DFT results

When an atomically thin sheet of MoSSe is calculated with PBE+D3(BJ), the E_f is -0.74 eV atom⁻¹.

We ran AM05 on SbNbCS [Imm2, No. 44] and found that its E_f is -0.03 eV atom⁻¹.